First-principles data

r2SCAN predicts that CaTi2SnO6 [R3] has a volume per atom of 12 Å3/atom.